Calculated properties

Zr3O2 (space group No. 167), (10-11) face, film 9.2 angstroms in thickness | HSE (remark: doubtful: it includes the strain energy of another functional's geometry) | E_surf: 1.7 J/m2
Ti2C (space group I41/amd) | HSE12s | electronic density of states near the Fermi level (within about 0.4 eV): 0.365 states/eV per atom
InGaAl2O6 (space group No. 15), (001) face, film 10.4 angstroms in thickness | LDA | E_vac − E_CBM: 5.7 eV
Heusler FeCo2Ga, Be substitutional on Fe (BeFe), 1 out of 8 | optPBE-vdW (remark: doubtful: it includes the strain energy of another functional's geometry) | substitution energy: 0.1 eV
Pt2Al (space group No. 62), Cd substitutional on Al (CdAl), 1 out of 8 | HSE12 | electronic density of states near the Fermi level (within about 0.4 eV): 0.264 states/eV per atom
RbCoBiCl6 (space group No. 149) | HSE | net magnetic moment μ: 0.3 μ_B/atom
Mg2PdAu6 (space group No. 12), (010) face, film 3.9 angstroms in thickness | r2SCAN+SOC | electronic density of states near the Fermi level (within about 0.2 eV): 0.369 states/eV per atom
PtAl2, slab model of the (311) surface, around 7 Å in thickness | r²SCAN | electronic density of states near the Fermi level (within about 0.2 eV): 0.500 states/eV per atom
VTe2 (space group No. 164), Sn substitutional on vanadium (Sn_V), 1 out of 9 | MACE-MPA-0 (machine-learned potential) (remark: doubtful: it includes the strain energy of another functional's geometry) | substitution energy: 0.5 eV
FeB4 (space group No. 58) | r²SCAN | electronic density of states near the Fermi level (within about 0.4 eV): 0.332 states/eV per atom
Ca2GaBi4 (space group No. 139) | v2-sregTM (remark: doubtful) | electronic density of states near the Fermi level (within about 0.4 eV): 0.425 states/eV per atom
Zr3RhPd2Al3 (space group P-62m) | GGA-PBEsol | lowest optical phonon frequency at Γ (imaginary shown as negative): 108.5 cm⁻¹
SnGe3Se3Te (space group No. 160), (11-20) face, film 10.1 angstroms in thickness | SCAN | E_vac − E_CBM: 4.2 eV
triclinic CuWO4, Cr substitutional on W (CrW), 1 out of 4 | HSEsol (remark: not the ground state) | computed maximum gap around the Fermi energy: 2.232 eV | computed energy of the lowest unoccupied state relative to the highest occupied state: 2.232 eV | net spin magnetisation per cell: 4 Bohr magnetons | largest atomic spin magnetic moment: 0.770 Bohr magnetons; vs experimental value: undoped CuWO4 (P-1): band gap 2.25 eV
Sn2PtS5Se (space group No. 8), two-dimensional structure, 2 monolayers | rVV10 (remark: doubtful) | E_vac − E_CBM: 5.0 eV
Mn2Fe3Pd3Ni2 (space group No. 99), (110) face, film 3.8 angstroms in thickness | SevenNet-0 (machine-learned potential) (remark: not the ground state) | E_surf: 1.2 J/m2
Zr6PdSe2 (space group No. 189) | PET-MAD-S 1.6 (machine-learned potential) | Hill shear modulus: 57.19 GPa | VRH Young's modulus: 149.3 GPa | single-crystal elastic constant C11: 194.9 GPa | single-crystal elastic constant C12: 80.15 GPa | single-crystal elastic constant C13: 100.1 GPa | single-crystal elastic constant C33: 204.3 GPa
SrLa2Cu6 (space group No. 191), (10-10) face, film 12.8 angstroms in thickness | HSE | electronic density of states near the Fermi level (within about 0.2 eV): 0.627 states/eV per atom
La3RhAg2In3 (space group No. 157), Sn substitutional on In (SnIn), 1 out of 9 | BEEF-vdW | substitution energy: -0.4 eV
Ti4CrN5 (space group I4/mmm), (001) surface, 10.4 Å film | HISS (remark: not the ground state) | computed VBM–CBM gap: 0.0 eV
HfAg5 (space group No. 123) | mBEEF | cell volume per atom: 18 Å^3/atom
CdHg2SeTe2 (space group No. 36), (010) face, film 3.9 angstroms in thickness | r²SCAN | ionisation energy: 5.4 eV
FeCoGa2 (space group No. 123), neutral Ga vacancy (VGa), relative to the pure elements, supercell of 32 atoms | r²SCAN | E_form: 1.0 eV
TiNbW2N4 (space group Amm2), O substituting for N (next to 2 Nb, 1 Ti and 3 W), 1 in 12 | r2SCAN+rVV10 | substitution energy: 0.0 eV